Crystal & Symmetry & Case & Method & Result \\
\hline
orthorhombic Sn3Ge3S2Se2Te2 & Pmm2 & (1+1) SL & PET-OMat-S (machine-learned potential) & volume per atom 27.0 Å^3/atom \\
orthorhombic TaTiIr10 & Pmmm & (1+1) SL & SevenNet-0 (machine-learned potential) & ΔE_f -0.45 eV/atom \\